First-principles data

Fd-3m Ge(100) on P4/nmm ThOSe(001) by r2SCAN+rVV10 with HSE06 band edges => valence offset (film less substrate) 1.21 eV, conduction offset (film less substrate) 0.567 eV
orthorhombic BaSiO$_3$ (001)/orthorhombic Sn$_2$S$_3$ (001) stack by r2SCAN+rVV10 with HSE06 band edges => valence offset (film less substrate) -2.21 eV, conduction offset (film less substrate) 3.02 eV
orthorhombic Pt$_2$Ge$_3$ (100)/tetragonal InGaSb$_2$ (100) [zincblende (110)] by r2SCAN+rVV10 => shortest distance across 2.43 Å, interface dipole 0.266 eV
CrB-type ScGa, partner: Mg(0001), face: (1 1 1) by r²SCAN => work of adhesion to Mg(0001) by r2SCAN 1.56 J/m², wetting ratio with Mg(0001) by r2SCAN 1.28, energy of the interface with Mg(0001) by r2SCAN 0.30 J/m²
tetragonal CoPt (100)/trigonal SnSe$_2$ (0001) by r2SCAN+rVV10 => shortest distance across 2.29 Å, interface dipole -0.833 eV
orthorhombic Rh$_2$O$_3$ (100)/cubic Si (100) stack by r2SCAN+rVV10 with HSE06 band edges => valence offset (film less substrate) -0.675 eV, conduction offset (film less substrate) 0.772 eV
scheelite-type HfGeO$_4$ (112)/hexagonal MoTe$_2$ (0001) stack by r2SCAN+rVV10 with HSE06 band edges => valence offset (film less substrate) -3.43 eV, conduction offset (film less substrate) 1.61 eV
HfTa on a-SiO$_2$ by r2SCAN with HSE06 band edges (remark: a learned potential made the glass; doubtful) => hole barrier 5.43 eV